gadolinium-doped Hf0.5Zr0.5O2 in the polar Pca2_1 phase, Gd on 12.5% of cation sites with compensating V_O on 3.12% of O sites, (111) film, 0% biaxial strain, Hf14Zr14Gd4O62 SQS cell, homogeneous polarization switching via Pbcm with O crossing the cation planes
functional: HSE06 on r²SCAN+rVV10 geometries
remark: 4f levels left out
calculated band gap (at the transition state): 4.86 eV